{"formula": "Co_2 cluster on 1L-MoSe₂", "case": "putative global minimum, unreacted with the surface", "xc": "HSE06+D3(BJ)//r2SCAN+rVV10", "remark": "the same calculation in r2SCAN+rVV10 missed its lab check; rests on an intact structure that is metastable against reacting with the surface", "energy released per atom when isolated adatoms aggregate into the cluster (positive if exothermic) [eV]": 0.26, "reaction energy for cluster(N) → cluster(N−1) + isolated adatom, all adsorbed [eV]": 0.51, "Eb = (E_slab + n E_atom − E_cluster/slab)/n [eV]": 1.47}
{"formula": "shorted FeCAP made of (001)-oriented Pca21 Hf₀.₅Zr₀.₅O₂ and (111)-oriented, zirconium-terminated ZrN electrodes", "case": "abrupt monodomain MFM stack, ordered alloy of 8 cation layers, rs-ZrN strained to the ferroelectric's lattice, P with respect to cubic fluorite", "xc": "LDA on r2SCAN+rVV10 geometries", "remark": "the same calculation in HSE06 missed its lab check; the electrode is strained by up to 6.7%; a band edge is near the Fermi level in r2SCAN+rVV10, so carriers may spill into the film", "Φn (P pointing away from the interface) [eV]": 0.69, "Schottky barrier for electrons ΦBn (P toward the contact) [eV]": 0.19, "Φp (P pointing away from the interface) [eV]": 3.27, "depth of the valence-band maximum below the electrode Fermi level (P toward the interface) [eV]": 3.77}
{"formula": "NiSi₂", "sg": "Fm3̄m", "case": "C atoms randomly occupying interstitial sites, defect-to-lattice-site ratio 2.9:100", "xc": "GGA-PBEsol", "remark": "many defects may have changed form on relaxing", "atomic RMSD from ideal lattice sites [Å]": 0.20, "largest principal strain against the perfect crystal at equal volume (in any cell, uncertain by up to 2 points) [%]": 0.8, "mean coordination number (CN) of an interstitial with Si atoms": 3.1, "mean coordination number (CN) of an interstitial with Ni atoms": 1.1}
{"formula": "α-cristobalite SiO₂ (101) with silanol number αOH = 4.9 nm⁻² (single silanols)", "case": "N atom (in C12H29HfN3; bonded to 2 C and Hf; N-C 1.46 Å, N-Hf 2.02 Å; one of 2 alike) of the adsorbed product of the step O-Hf(NEt2)3* + H → O-Hf(NEt2)2(NEtCHMe)* + H2 (earlier: Hf(NEt2)4 binds at O-H and loses NEt2 as HNEt2), coverage = 0.61/nm2", "xc": "PBEsol ΔSCF on r2SCAN+rVV10 geometries", "remark": "not checked against measurements; the product may have lower forms", "core-level N 1s binding-energy shift (relative to N bonded to 2 C and Hf in gaseous Hf(NEt2)4) [eV]": 0.18}
{"formula": "glassy Y₂Si₂O₇", "case": "reaction Y-O + H2O → Y-OH + H-O of one molecule with one Y-O bond, one reaction site selected for a low transition state, bond length 2.32 Å, 8 O on the attacked Y, 1 Si and 2 Y on the leaving O, angles to that bond at O of 100° and 163°", "xc": "transition-state theory on r2SCAN+rVV10", "remark": "not checked against measurements; a learned potential made the glass; other bonds change too; may be several orders of magnitude too high; the search is unsure in glasses with a metal; the attacked bond doesn't fully break; no tunnelling or back reaction", "log₁₀ of the elementary-step rate constant in s⁻¹ once the molecule has reached the bond, at 25 °C": 4.0, "lg r at 25 °C (reaction frequency r per bond in s⁻¹, gas uptake equilibrated at 1 bar)": 4.0}
{"formula": "bare C54-TiSi2(001)", "case": "tricarbonyl(trimethylenemethane)ruthenium adsorbed on a full inhibitor layer of bis(dimethylamino)dimethylsilane (bound by SiMe2(NMe2)2 → SiC4H12N* + C2H6N*; 1.3 per nm²), less one molecule per cell,, 1.57 nm² cell, gas at 10 Pa", "xc": "transition-state theory on r2SCAN+rVV10", "remark": "not checked against measurements; the slab has a lower form; with estimated vibrations", "log10 θeq of the intact molecule at 250 °C, neglecting reactions": 0.0}
{"formula": "non-crystalline Si₃N₄ with 4.3 surface NH₂ and 4.3 surface NH per square nanometer", "case": "reaction Mo(MeCp)(CO)2(NO) → Mo(MeCp)(CO)(NO)* + CO (Mo(MeCp)(CO)2(NO) = dicarbonyl(methylcyclopentadienyl)(nitrosyl)molybdenum) at a full inhibitor layer of acetic acid (bound by AcOH + NH2* → C2H3O2* + NH3; 4.3 per nm²), less one molecule per cell,, at a gas pressure of 10 Pa, in a 1.16 nm² simulation cell", "xc": "transition-state theory on ωB97M-V//r2SCAN+rVV10", "remark": "not checked against measurements; its edge-sharing tetrahedra may be unusually reactive; one patch of a glass that a learned potential made; the slab has a lower form; with estimated vibrations", "log10(net TOF / s⁻¹) at 150 °C, without competing reactions": -11.6, "log10(net TOF / s⁻¹) at 250 °C, without competing reactions": -9.8, "log10(net TOF / s⁻¹) at 350 °C, without competing reactions": -8.5}
{"formula": "monoclinic HfO₂", "sg": "P2₁/c", "case": "nitrogen–vacancy complex (N(O)–V(O)), global-minimum configuration found for each charge state", "xc": "r2SCAN meta-GGA", "remark": "the supercell may bias an open shell's anisotropy; not checked against measurements", "strain derivative of the formation energy in charge state 0 under tensile biaxial strain in the (001) plane [meV/%]": 8, "strain derivative of the defect formation energy under uniaxial tension along [100], charge state 0 [meV/%]": -11}
{"formula": "decomposition of surface-bound HCHO to surface-bound HCO and hydrogen adatom on Ru(0001)", "xc": "harmonic transition-state theory on rev-vdW-DF2", "remark": "this method missed its lab check on barriers", "lg(k_fwd/s⁻¹) at 200 °C": 13.0, "lg(k_fwd/s⁻¹) at 300 °C": 13.1, "lg(k_fwd/s⁻¹) at 400 °C": 13.1, "lg(k_rev/s⁻¹) at 300 °C, site-normalised, unit coverages": 8.1, "log10 of the reaction probability per incident gas molecule at 300 °C": 0.0}
{"formula": "the gas-phase dissociation C2H5 → CH3 + CH2", "case": "parent molecule: ethyl radical", "xc": "PBE0-D3(BJ)//ωB97X-D3(BJ)", "remark": "not checked against measurements", "bond strength (BDE, 0 K) [eV]": 4.25}
{"formula": "perovskite SrTiO3 with 6 Y for Sr and 6 Al for Ti in 8 formula units", "case": "one quasi-random cell, stress-free, space group Pm", "xc": "DFT-LDA", "remark": "not checked against measurements", "theoretical bandgap [eV]": 2.95}
{"formula": "SiF₃ on Ni-terminated δ-Ni₂Si(100), indexed with b < a < c", "xc": "rev-vdW-DF2", "minimum bond length from adsorbed-species silicon to surface nickel [Å]": 2.21, "minimum bond length from adsorbed-species fluorine to surface nickel [Å]": 2.15, "maximum F-Si bond length within the adsorbate [Å]": 1.68}
{"formula": "hydroxylated bixbyite In₂O₃(111) substrate with 3.4 × 10¹⁴ bridging OH groups/cm²", "case": "surface In atom (bonded to 6 O; 1.2 Å below the surface's top heavy atom; one of 10 alike)", "xc": "HSE06 ΔSCF on r2SCAN+rVV10 geometries", "remark": "its calibration, in a metal, may not carry over", "vacuum-referenced In 3d5/2 core-level binding energy calibrated against one experimental peak [eV]": 448.70}
{"formula": "gaseous CoCp(CO)(N2)⁺", "case": "doublet, cation of: carbonyl(cyclopentadienyl)(dinitrogen)cobalt", "xc": "ωB97M-V//ωB97X-D3(BJ)", "electronic energy of the S = 3/2 state relative to the S = 1/2 state [eV]": 0.46}
{"formula": "organosilicate glass (SiCOH) with CH3/Si = 2/3 (Si₂₇C₁₈O₄₅H₅₄ model)", "case": "one HF molecule, energetically preferred site in one glass model, centered 1.47 Å from the nearest atom of the unperturbed network, closest approach H–O at 1.62 Å", "xc": "r2SCAN+rVV10", "remark": "not checked against measurements; the glass is a bond-switching model", "solution energy E_sol (gas-phase reference, negative = bound) [eV]": -0.58, "change in zero-point energy on dissolution [eV]": 0.07}
{"formula": "complexed product pair [Al(CH₃)₂(NH₂)···Si(CH₃)(OSiH₃)₃] from the reaction of Al(CH₃)₃ with Si(NH₂)(OSiH₃)₃ in the gas phase", "case": "singlet; second reactant: a molecular model of an amino group on oxide; surface modeled: silicon oxynitride", "xc": "r2SCAN-D4//ωB97X-D3(BJ)", "remark": "not checked against measurements", "enthalpy minus the summed enthalpies of the isolated reactants, all at 298 K [kJ/mol]": -125.2}
{"formula": "amorphous In-Ga-Zn oxide (In:Ga:Zn = 1:3:2)", "case": "Ga atom (bonded to 4 O; 3.10 Å from the defect) at an O vacancy holding one H (charge +1; as H on metal; the missing O was bonded to 1 In, 1 Ga and 1 Zn; nearest metals Zn at 1.7 Å, Ga at 2.0 Å, In at 2.6 Å, Ga at 3.1 Å and Ga at 3.2 Å)", "xc": "r2SCAN meta-GGA", "remark": "such values missed their lab check; a learned potential made the glass", "⁷¹Ga C_Q [MHz]": 16.3, "quadrupolar asymmetry": 0.66}
{"formula": "the reaction AlH3Br* → AlH2Br* + H* on Al-terminated Al3Ti(110)", "xc": "RPBE//rev-vdW-DF2", "remark": "this method puts whole depositions too far uphill", "reaction energy at infinite separation of the adsorbed species [eV]": -0.12}
{"formula": "bare Co(0001)", "case": "ordered monolayer of the phosphonic acid C12H27O3P (R-PO(OH)2 → RPO3* + H2, R = dodecyl), 3.17 molecules per nm², 1 per cell", "xc": "optB88-vdW on rev-vdW-DF2 geometries", "remark": "not checked against measurements; uncertain by about 0.2 μB", "change in slab spin moment due to the molecular overlayer (ferromagnetic state) [μB per molecule]": 0.1}
{"formula": "Si₀.₅Ge₀.₅(100)-(2×1) slab with every dimer atom bonded to a single Cl", "case": "etch step (*Ge)(*Si)SiCl2 + H(g) → (*Ge)SiHCl2 + *Si• (H• breaking the Si-Si back bond; once the site has reacted with 1 Cl2), 1.22 nm² surface cell", "xc": "rev-vdW-DF2//r2SCAN+rVV10", "remark": "not checked against measurements; includes the strain of a crowded layer; one random arrangement of the alloy", "ΔE_rxn (separated reactants → product, most favourable site found) [eV]": -2.05}
{"formula": "decomposition of surface-bound RhI₂ to surface-bound RhI and iodine adatom on Rh(111)", "xc": "harmonic transition-state theory on RPBE//rev-vdW-DF2", "remark": "the saddle has no imaginary mode on a rigid slab", "lg(k_fwd/s⁻¹) at 200 °C": 9.1, "lg(k_fwd/s⁻¹) at 300 °C": 9.7, "lg(k_fwd/s⁻¹) at 400 °C": 10.1, "lg(k_rev/s⁻¹) at 300 °C, site-normalised, unit coverages": 11.7}
{"formula": "2×1-reconstructed Si(100) slab with both atoms of every dimer singly Cl-terminated", "case": "C atom (in C4H10Ga; bonded to 2 H, C and Ga; one of 2 alike) of reacted GaEt3 (split into C4H10ClGa (with Cl from the slab, with no bond to the surface) and C2H5 (on Si)), coverage = 0.85/nm2", "xc": "r2SCAN ΔSCF on r2SCAN+rVV10 geometries", "remark": "its lab check passed, but had no case like this; other products may be lower", "C 1s XPS peak position on a binding-energy scale zeroed at the adsorbate-free surface's vacuum level and calibrated with one measured line [eV]": 288.83}
{"formula": "an isolated pair of neutral Mn and Ag atoms", "case": "lowest electronic state found, spin-unrestricted", "xc": "scalar-relativistic LDA", "remark": "unlike r2SCAN's", "net number of unpaired spins at a separation of 1.5 Å": 4}
{"formula": "amorphous InGaZnO₄ with a low mass density of 5.24 g cm⁻³", "case": "free of defects", "xc": "LAK on r2SCAN geometries", "remark": "such values missed their lab check; a learned potential made the glass", "¹⁷O NMR quadrupolar coupling C_Q (mean absolute value, averaged over 8 melt-quench models) [MHz]": 3.77, "mean absolute ¹⁷O quadrupolar coupling constant C_Q (minimum of 8 quenched samples) [MHz]": 3.59, "mean ¹⁷O QCC magnitude (C_Q, highest of 8 quenched configurations) [MHz]": 3.92, "scatter (1σ) of the mean size of the quadrupole coupling C_Q of ¹⁷O (over 8 quenched samples) [MHz]": 0.11, "mean size of the quadrupole coupling C_Q of ⁶⁷Zn (mean over 8 quenched samples) [MHz]": 26.0, "mean size of the quadrupole coupling C_Q of ⁶⁷Zn (lowest of 8 quenched samples) [MHz]": 23.3}
{"formula": "clean molybdenum (110) surface", "case": "MoCl5 adsorbed on a full inhibitor layer of pinacolborane (bound by HBpin → BC6H12O2* + ½ H2; 2.6 per nm²), 1.54 nm² supercell", "xc": "rev-vdW-DF2//r2SCAN+rVV10", "remark": "not checked against measurements; the adsorbed precursor is ionized, so this holds only at about one per cell", "molecular adsorption energy, E(surface + molecule) − E(surface) − E(molecule) [eV]": -1.80}
{"formula": "Sn + La system (two neutral atoms in free space)", "case": "lowest electronic state found, relative to the separated-atom limit", "xc": "scalar-relativistic PBE0", "remark": "not checked against measurements", "two-body interaction energy at 0.8 Å separation [eV]": 758.3, "two-body interaction energy at 0.9 Å separation [eV]": 480.0, "two-body interaction energy at 1 Å separation [eV]": 307.7, "two-body interaction energy at 1.1 Å separation [eV]": 202.7, "two-body interaction energy at 1.2 Å separation [eV]": 137.3, "two-body interaction energy at 1.3 Å separation [eV]": 94.90}
{"formula": "N + Ti system (two neutral atoms in free space)", "case": "classical trajectories on the repulsive branch of the lowest potential curve found, Ti impinging on stationary N, laboratory impact energy", "xc": "scalar-relativistic r2SCAN", "remark": "not checked against measurements", "nuclear stopping cross-section Sn(E) at E = 442 eV [eV Å²]": 299, "nuclear stopping cross-section Sn(E) at E = 1325 eV [eV Å²]": 534, "nuclear stopping cross-section Sn(E) at E = 4417 eV [eV Å²]": 814, "nuclear stopping cross-section Sn(E) at E = 13252 eV [eV Å²]": 979}
{"formula": "gaseous BF3(OMe2)", "case": "name: (dimethyl ether)trifluoroboron", "xc": "ωB97M-V//ωB97X-D3(BJ)", "O-centred 2p character of the orbital holding the additional electron in the fragmented anion [%]": 59, "C-centred 2p character of the orbital holding the additional electron in the fragmented anion [%]": 22, "H-centred 1s character of the orbital holding the additional electron in the fragmented anion [%]": 11, "F-centred 2p character of the orbital holding the additional electron in the fragmented anion [%]": 6, "√⟨r²⟩ for the orbital holding the added electron in the fragmented anion [Å]": 1.9}
{"formula": "an isolated pair of neutral Na and Cl atoms", "case": "lowest electronic state found, head-on collision, by centre-of-mass energy", "xc": "scalar-relativistic PBE0", "remark": "not checked against measurements", "minimum approach distance at an energy of 1000 eV [Å]": 0.3827, "minimum approach distance at an energy of 3000 eV [Å]": 0.2336}
{"formula": "amorphous gallium-zinc oxide (1:5 Ga:Zn)", "case": "O atom (neighbours Zn at 1.93 Å (which has 4 O), Zn at 1.95 Å (3 O), Ga at 1.96 Å (4 O), Zn at 1.97 Å (4 O); 2.86 Å from the defect) at an O vacancy (charge +2; the missing O was bonded to 4 Zn; nearest metals Zn at 2.4 Å, Zn at 2.5 Å, Zn at 2.5 Å, Zn at 2.7 Å and Zn at 3.6 Å)", "xc": "HSE06 on r2SCAN geometries", "remark": "such values missed their lab check; a learned potential made the glass", "¹⁷O QCC (C_Q) [MHz]": 2.34, "quadrupolar asymmetry": 0.42}
{"formula": "ZnSe", "sg": "F-43m", "case": "perfect screw dislocation, Burgers vector 1/2⟨110⟩, line along ⟨110⟩, lowest core structure found, dipole array with cores 20 Å apart", "xc": "r2SCAN meta-GGA", "remark": "not checked against measurements", "θ_min (dislocation core) [deg]": 86, "maximum bond angle at the dislocation core [deg]": 135, "min. ΔV_Voronoi/V_bulk at the core [%]": -2.4, "maximum Voronoi volumetric strain of an atom in the core, relative to bulk [%]": 11.8}
{"formula": "oxygen interstitial (O_i) in a-In-Ga-Zn-O with In:Ga:Zn = 1:2:1", "case": "at a site where it rests at charge 0 as a peroxide ion, with O bonded to Ga at 1.91 Å, Zn at 1.94 Å, and O bonded to Ga at 1.87 Å", "xc": "DD-PBE0", "remark": "a learned potential made the glass; not checked against measurements, and a related check on crystals missed; a single hole may be bound too weakly; one site in one model", "acceptor level (0/-1) below Ec [eV]": 1.31, "double acceptor level (-1/-2) below Ec [eV]": 1.81, "acceptor ionization energy (0/-1) [eV]": 2.53, "double acceptor level (-1/-2) above Ev [eV]": 2.03}